## near-interface Ge dangling bond with three Ge back-bonds at GeO$_2$/Ge(110), 0.8 Å into the Ge from interface 2, total charge 0, reaction: Ge• + H2 → Ge-H + H
HSE results
remark: one path at one site in one model; the released atom ends up bonded, not free; not checked against measurements
initial-state energy on the reaction path, measured from the bare neutral dangling bond and isolated H$_2$: 0.38 eV
transition-state energy relative to the isolated neutral dangling bond and gas-phase H$_2$: 1.68 eV
ΔE$_{FS}$ vs. DB⁰ + H$_2$(g): 0.79 eV

## monoclinic Ga$_2$O$_3$, $\mathrm{V_{O}}$-$\mathrm{Ti_{Ga}}$, Ga site with 6 O neighbours at a mean 2.00 Å and O site with 4 Ga neighbours at a mean 2.01 Å, magnetic moment 0 μ_B at q = +3 and 1 μ_B at q = +2
HSE results
remark: one charge is never the lowest (negative U); the pair isn't bound at some charges; from an extrapolated curve; such barriers missed their lab check, and real ones can be far lower
classical electron capture barrier at charge +3 from the configuration coordinate diagram: 0.01 eV

## HfO2 (space group Pca21), F on O's site next to Ti on Hf's site, charge +2, spin 1/2, on the O site with 3 Hf at a mean 2.10 Å, about C1 symmetry, nucleus: Hf with 7 O at 2.02 to 2.33 Å, 2.33 Å from the atom with the most spin
PBEsol on HSE06 geometries results
remark: the electron may be partly the host's own
local spin population from Voronoi analysis: -0.003 electrons

## dangling bond of Si3≡C• type near the SiO$_2$ interface with both polar faces of 4H-SiC (model 2), 0.8 Å into the 4H-SiC from interface 2, the C face, (000-1), of 4H-SiC against SiO2, total charge 0, reaction: C• + H2 → C-H + H
HSE results
remark: one path at one site in one model; this method missed its lab check
barrier height for the reverse reaction: 0.27 eV

## zinc-blende GaAs, $\mathrm{V_{As}}$-$\mathrm{O_{As}}$, total spin moment of 1 μB in the +1 charge state and 0 μB in the 0 charge state, with a metastable structure in the +1 charge state
r²SCAN results
remark: one charge is never the lowest (negative U); from an extrapolated curve; such values missed their lab check
relaxation energy in charge state +1, from the equilibrium geometry of charge state 0: 0.34 eV

## rutile TiO$_2$ (space group P4$_2$/mnm, #136), $\mathrm{W_{Ti}}$ center, N↑ − N↓ equivalent to 1 μB at q = +1 and 2 μB at q = 0
HSE results
remark: depends on the cell's size; the host also self-traps holes; such values missed their lab check
spectral width of the emission at T = 0 K (h⁺ capture, initial q = 0): 0.53 eV

## SiGe model cluster Ge(SiH$_3$)(OH)$_2$-SiH$_3$ at the first transition state of its germanium–silicon bond cleavage by HF in aqueous medium, 2 further explicit waters, etchant at 1 mol/L, direct path with no adduct; at this point: Ge-F forms, Ge-Si breaks and 2 H transfers
B3LYP-D4/C-PCM results
Ge–Si distance to the leaving group: 3.701 angstrom
absolute value of the imaginary frequency: 45 1/cm
length of the forming Ge–F bond: 1.811 angstrom
attack angle relative to the bond to the leaving group: 157 degrees

## NO(ads) on Ir(100)
detailed balance with unit sticking on rev-vdW-DF2 results
remark: this method missed its lab check on binding energies
log10 k$_{des}$(200 °C) in s⁻¹: -10.4
log10 k$_{des}$(300 °C) in s⁻¹: -5.7
log10 k$_{des}$(400 °C) in s⁻¹: -2.5

## (110) surface of silicon covered by hydrogen atoms, band of the Ge-H stretch of GeH bonded to three Si (2 modes per cell) at the reacting site before the step H* + H* → H2(g) (at two top atoms that face each other across a trough (Ge-H and Ge-H)), slab model with a cell area of 1.3 nm²
GGA-PBEsol results
remark: not checked against measurements
absolute IR intensity A per cell (E-field perpendicular to the surface): 25 km/mol

## saddle point for the gas-phase SiH(CH$_3$)$_3$ + H$_2$ → SiH$_2$(CH$_3$)$_2$ + CH$_4$ protonolysis reaction, reaction path with 2S+1 = 1
ωB97X-D3(BJ) results
length of the Si-C bond being cleaved: 2.19 angstrom
Si-C Mayer bond order (breaking bond): 0.56
H···H distance (breaking bond): 1.13 angstrom
Mayer bond order of the breaking H-H bond: 0.34
length of the forming Si–H bond: 1.76 angstrom
MBO(Si···H) for the bond being formed: 0.42

## amorphous In-Ga-Zn oxide (In:Ga:Zn = 3:2:1), In atom (bonded to 5 O at 2.07 to 2.32 Å), defect-free, quenched sample 6
LAK on r²SCAN geometries results
remark: such values missed their lab check, which had only other elements; a learned potential made the glass
C_Q(¹¹⁵In): 264 MHz

## the reaction SiF3CH3* → CH3* + SiF3* on Si/Ti-terminated Ti5Si3(0001)
harmonic transition-state theory on optB88-vdW//rev-vdW-DF2 results
remark: the same calculation in rev-vdW-DF2 missed its lab check on barriers; the program warned about an electronic state
log₁₀ of the forward rate constant k$_f$ (s⁻¹) at 200 °C: 3.2
log₁₀ of the forward rate constant k$_f$ (s⁻¹) at 300 °C: 4.9
log₁₀ of the forward rate constant k$_f$ (s⁻¹) at 400 °C: 6.1
log10 of the reverse rate constant in s⁻¹ at 300 °C, per site at unit coverages: -3.1
log10 of the reaction probability per incident gas molecule at 300 °C: -0.4